Simulation summary

Compound & Symmetry & System & Theory & Computed largest energy gap near the Fermi level [eV] & Computed E_LUMO − E_HOMO [eV] & Total spin magnetic moment of the cell [μ_B] & Maximum spin magnetic moment on a single atom [μ_B] \\
\hline
LaHBr₂ & P6₃/mmc & neutral La monovacancy (VLa), 32-atom cell & HSE06+D3(BJ) & 2.114 & 2.114 & 1 & 0.223 \\